Calculated properties

* YGaN2 (P-4m2), +1% uniaxial strain along [100]: PET-OMAD-S (machine-learned potential) mean atomic volume 14.5 A^3/atom